First-principles data

* W (space group Im-3m), interstitial He at the 1/2⟨111⟩ screw dislocation, Burgers vector 1/2⟨111⟩, line along ⟨111⟩, one defect per 8.2 Å of line: PBEsol d_NN(He) at the dislocation core 1.72 angstrom, Löwdin Q(He), core site 0.24 e, separation between the most favourable binding site and the centre of the dislocation core 1.2 angstrom, excess Voronoi volume of the lowest-energy site, evaluated in the undecorated dislocation core 2.8 %
* ferroelectric Ta₂Bi₂SrO₉, zinc dopant on a tantalum site: r²SCAN (remark: this charge state isn't settled) nearest-neighbour distance d_NN of Zn (neighbour: O), charge +2 1.93 angstrom, distance of the Zn atom from the lattice site, charge +2 0.34 angstrom, nearest-neighbour distance d_NN of Zn (neighbour: O), charge +1 1.97 angstrom, distance of the Zn atom from the lattice site, charge +1 0.27 angstrom, nearest-neighbour distance d_NN of Zn (neighbour: O), charge 0 1.93 angstrom, distance of the Zn atom from the lattice site, charge 0 0.34 angstrom
* fluorinated monoclinic ZrO2(-111), with 18.0 F per nm², top Zr atom (originally bonded to already come out onto the surface, 6.4 Å from its site, and has 6 F) carrying 4 H (the surface has 4 F fewer), in a rebuilt form of the surface, 1.33 nm² cell: r2SCAN+rVV10 (remark: includes a rearrangement of the surface; the surface has many rebuilt forms, and lower ones may exist; the surface is metastable, as it has a lower form) Bader charge of the Zr atom 2.45 e, summed ligand Bader charge -2.10 e, outward displacement Δz of the zirconium atom -2.96 angstrom, smallest bond length linking the zirconium atom to the surface 2.05 angstrom, number of unbroken bonds between the Zr atom and the surface 5
* Ag (space group Fm3̄m), [001] step on the (110) surface, 9-fold coordinated Ag atom (neighbors within 3.44 Å) on the stepped (650) surface with 15.8 Å wide terraces and unreconstructed single-layer steps: PBEsol outward relaxation perpendicular to the vicinal surface relative to the bulk-terminated position -0.01 angstrom, average bond length change relative to bulk -0.6 %, centre of the occupied d band (ε_d − E_F) -4.15 eV